crystal; symmetry; case; method; remark; result
WMoGeSi3; Cmcm, orthorhombic; -; GGA-PBEsol; -; "density of states N(E) averaged over approximately EF ± 0.4 eV 0.150 states/eV per atom; polycrystalline shear modulus in the Voigt-Reuss-Hill approximation 183.9 GPa; Hill-averaged Young's modulus 429.6 GPa; isotropic Poisson ratio (VRH) 0.168; longitudinal sound velocity vl (polycrystalline) 7.227 km/s; transverse wave speed cT in a polycrystalline solid 4.565 km/s"
V6WMn; P4/mmm, tetragonal; -; r2SCAN+rVV10; -; density of states N(E) averaged over approximately EF ± 0.4 eV 1.174 states/eV per atom
Zr2TiNb3N6; P3m1, trigonal; -; MS1; -; density of states N(E) averaged over approximately EF ± 0.4 eV 0.341 states/eV per atom
Ti3PdAl2; Cmmm; -; GGA-PBEsol; -; density of states N(E) averaged over approximately EF ± 0.4 eV 0.992 states/eV per atom
MnPdTe2; R3m, rhombohedral; Bi_Te (next to 3 Mn and 1 Pd), 1 in 14; r²SCAN; -; "density of states N(E) averaged over approximately EF ± 0.4 eV 0.483 states/eV per atom; electron spin polarization in an energy window around EF 19.55 %; total spin moment ms of the cell 25.71 μ_B; max. atomic spin moment ms 4.134 μ_B"
MgAl2; Fddd, orthorhombic; -; HSE; -; density of states N(E) averaged over approximately EF ± 0.4 eV 0.372 states/eV per atom
NbMo17C9; Cm, monoclinic; -; HSE; -; density of states N(E) averaged over approximately EF ± 0.4 eV 0.490 states/eV per atom
NbWSi2C4; P3m1; N substituting for C (next to 1 Si and 3 W), 1 in 16; GGA-PBEsol; -; density of states N(E) averaged over approximately EF ± 0.4 eV 0.347 states/eV per atom
Co2Al5; P6_3/mmc, hexagonal; Ru_Al (next to 6 Al and 6 Co), 1 in 20; GGA-PBEsol; -; density of states N(E) averaged over approximately EF ± 0.4 eV 0.480 states/eV per atom
Ca6AuZn5; Cmmm; -; GGA-PBEsol; -; "density of states N(E) averaged over approximately EF ± 0.4 eV 0.652 states/eV per atom; polycrystalline shear modulus in the Voigt-Reuss-Hill approximation 23.22 GPa; Hill-averaged Young's modulus 58.46 GPa; isotropic Poisson ratio (VRH) 0.259; longitudinal sound velocity vl (polycrystalline) 3.970 km/s; transverse wave speed cT in a polycrystalline solid 2.265 km/s"
PdAu12Ag3; P4/mmm, tetragonal; V_Ag (q = 0) (site 1 of 2), 32-atom cell; TM; -; density of states N(E) averaged over approximately EF ± 0.4 eV 0.323 states/eV per atom
La2Ir2Al2Ga; C2/m, monoclinic; -; GGA-PBEsol; -; "density of states N(E) averaged over approximately EF ± 0.4 eV 0.579 states/eV per atom; polycrystalline shear modulus in the Voigt-Reuss-Hill approximation 45.75 GPa; Hill-averaged Young's modulus 120.0 GPa; highest zone-center phonon frequency of the computed cell 315.1 cm^-1; ΔE_mix vs. C2/m La2Ir2Al3 and C2/m La2Ir2Ga3 2.997 meV atom⁻¹; isotropic Poisson ratio (VRH) 0.312"
AuAg8In3; P3m1; neutral Au-on-Ag antisite (site 7 of 8), 48-atom cell; HSE; doubtful; density of states N(E) averaged over approximately EF ± 0.4 eV 0.200 states/eV per atom
Ta2MnOs; P4/mmm, tetragonal; -; GGA-PBEsol; -; "density of states N(E) averaged over approximately EF ± 0.4 eV 0.828 states/eV per atom; electron spin polarization in an energy window around EF 19.65 %; max. atomic spin moment ms 0.286 μ_B"
ScMnFe4; F-43m, cubic; -; LDA; -; "density of states N(E) averaged over approximately EF ± 0.4 eV 1.242 states/eV per atom; electron spin polarization in an energy window around EF 14.54 %; max. atomic spin moment ms 3.293 μ_B"
Ba2MgAu4Si3; P-4m2; Al substituting for Si (4-fold site), 1 in 12; SOGGA; -; density of states N(E) averaged over approximately EF ± 0.4 eV 0.445 states/eV per atom
Ti2WCr3; P4/mmm, tetragonal; -; GGA-PBEsol; -; "density of states N(E) averaged over approximately EF ± 0.4 eV 1.288 states/eV per atom; electron spin polarization in an energy window around EF -7.93 %; max. atomic spin moment ms 0.604 μ_B"
Ge15C; P1, triclinic; F_i (q = 0), 32-atom cell; LDA; -; density of states N(E) averaged over approximately EF ± 0.4 eV 0.146 states/eV per atom
TaNbW2; P4/mmm; Hf substituting for Ta, 1 in 8; r²SCAN; -; density of states N(E) averaged over approximately EF ± 0.4 eV 0.790 states/eV per atom
YbNi2Si2; I4/mmm, tetragonal; -; r²SCAN; doubtful: the average over energy may be far from the value at the Fermi level itself, and can even change the other way; density of states N(E) averaged over approximately EF ± 0.4 eV 2.418 states/eV per atom
Co5Ni4; I4/mmm, tetragonal; Pd_Co (next to 8 Co and 4 Ni), 1 in 15; r²SCAN; -; "density of states N(E) averaged over approximately EF ± 0.4 eV 0.930 states/eV per atom; electron spin polarization in an energy window around EF -71.25 %; total spin moment ms of the cell 34.6 μ_B; max. atomic spin moment ms 1.984 μ_B"
Y3Si; Pnma; neutral Y vacancy (3-fold site), 32-atom cell; LDA; -; density of states N(E) averaged over approximately EF ± 0.4 eV 1.272 states/eV per atom
TaMoSe4; Pmma, orthorhombic; P_Se (next to 2 Mo and 1 Ta), 1 in 16; HSE06+D3(BJ); doubtful: the cells may differ in a second way, such as a distortion that only some of them made, so their differences needn't come from the stated change; density of states N(E) averaged over approximately EF ± 0.4 eV 0.309 states/eV per atom
MgCu3Ga2; P6_3/mmc, hexagonal; Ag_Mg, 1 in 6; r²SCAN; -; density of states N(E) averaged over approximately EF ± 0.4 eV 0.260 states/eV per atom
RhGe4; P3_121, trigonal; -; r2SCAN+rVV10; -; density of states N(E) averaged over approximately EF ± 0.4 eV 0.234 states/eV per atom
TaRh2; P6_3/mmc, hexagonal; V_Ta (q = 0), 36-atom cell; optPBE-vdW; -; density of states N(E) averaged over approximately EF ± 0.4 eV 0.596 states/eV per atom
cubic Laves phase ZrCr2; -; -; LDA; -; density of states N(E) averaged over approximately EF ± 0.4 eV 0.882 states/eV per atom
CuGePS; R3m; -; HSE; -; density of states N(E) averaged over approximately EF ± 0.4 eV 0.014 states/eV per atom
AuSb4Te7; P-3m1, trigonal; Bi_Sb (site 2 of 2), 1 in 12; optB88-vdW; -; density of states N(E) averaged over approximately EF ± 0.4 eV 0.343 states/eV per atom
La2Au4ZnGa3; P-4m2, tetragonal; Cd_Ga (5-fold site), 1 in 12; HISS; -; density of states N(E) averaged over approximately EF ± 0.4 eV 0.430 states/eV per atom
Ta2MnSe4; P-1, triclinic; Fe_Mn, 1 in 4; r²SCAN; -; "density of states N(E) averaged over approximately EF ± 0.4 eV 0.297 states/eV per atom; electron spin polarization in an energy window around EF 6.75 %; total spin moment ms of the cell 0.887 μ_B; max. atomic spin moment ms 4.340 μ_B"
YSi2; P6/mmm, hexagonal; Pt_Si, 1 in 16; HSE; -; density of states N(E) averaged over approximately EF ± 0.4 eV 0.370 states/eV per atom